Computed values

| compound | space group | functional | result |
|---|---|---|---|
| triclinic C₁₈H₁₂F₄MnN₂O₆ | P1̄, no. 2 | r2SCAN+rVV10 | band-gap shift per unit pressure -115 meV/GPa; computed ∂Eg/∂(ln V) 2.12 eV; computed volume deformation potential of the minimum direct band gap 1.93 eV; d(log moment)/d(log volume) -0.01; bulk modulus (K) 18.5 GPa |
| tetragonal MgInGaS₄ | I4̄, no. 82 | r2SCAN meta-GGA | band-gap shift per unit pressure 44.1 meV/GPa; computed ∂Eg/∂(ln V) -1.70 eV; computed volume deformation potential of the minimum direct band gap -1.70 eV; bulk modulus (K) 38.5 GPa |
| triclinic C₁₀H₁₂O₄ | P1̄, no. 2 | r2SCAN+rVV10 | band-gap shift per unit pressure -157 meV/GPa; computed ∂Eg/∂(ln V) 1.96 eV; computed volume deformation potential of the minimum direct band gap 1.96 eV; bulk modulus (K) 12.5 GPa |
| orthorhombic Ag₂SnSe₃ | Fdd2, no. 43 | r2SCAN+rVV10 | band-gap shift per unit pressure 2.4 meV/GPa; computed ∂Eg/∂(ln V) -0.10 eV; bulk modulus (K) 39.7 GPa |
| Ba4SnS5 | I4 | r2SCAN+rVV10 | band-gap shift per unit pressure -99.9 meV/GPa; computed ∂Eg/∂(ln V) 4.32 eV; computed volume deformation potential of the minimum direct band gap 2.97 eV; bulk modulus (K) 43.2 GPa |
| monoclinic Hg(AsF₆)F | P2₁/c, no. 14 | r2SCAN+rVV10 | band-gap shift per unit pressure -10.0 meV/GPa; computed ∂Eg/∂(ln V) 0.12 eV; computed volume deformation potential of the minimum direct band gap -0.27 eV; bulk modulus (K) 12.4 GPa |
| tetragonal LaScO₂S | P4mm, no. 99 | r2SCAN meta-GGA | band-gap shift per unit pressure 15.3 meV/GPa; computed ∂Eg/∂(ln V) -1.47 eV; bulk modulus (K) 96.0 GPa |
| rhombohedral RbYO₂ | R3̄m, no. 166 | r2SCAN meta-GGA | band-gap shift per unit pressure 8.4 meV/GPa; computed ∂Eg/∂(ln V) -0.73 eV; computed volume deformation potential of the minimum direct band gap -0.31 eV; bulk modulus (K) 86.8 GPa |
| Y2ScAlO6 | P21/c | r2SCAN meta-GGA | band-gap shift per unit pressure 10.6 meV/GPa; computed ∂Eg/∂(ln V) -2.08 eV; computed volume deformation potential of the minimum direct band gap -2.48 eV; bulk modulus (K) 196 GPa |
| triclinic SrIrF₆ | P1̄, no. 2 | r2SCAN meta-GGA | band-gap shift per unit pressure -20.0 meV/GPa; computed ∂Eg/∂(ln V) 1.03 eV; computed volume deformation potential of the minimum direct band gap 0.54 eV; d(log moment)/d(log volume) 0.02; bulk modulus (K) 51.5 GPa |
| monoclinic Ca₂GaNbO₆ | C2/m, no. 12 | r2SCAN meta-GGA | band-gap shift per unit pressure 25.0 meV/GPa; computed ∂Eg/∂(ln V) -4.57 eV; computed volume deformation potential of the minimum direct band gap -4.57 eV; bulk modulus (K) 182 GPa |
| triclinic RbTaSiS₅ | P1̄, no. 2 | r2SCAN+rVV10 | band-gap shift per unit pressure -135 meV/GPa; computed ∂Eg/∂(ln V) 2.87 eV; computed volume deformation potential of the minimum direct band gap 2.87 eV; bulk modulus (K) 21.3 GPa |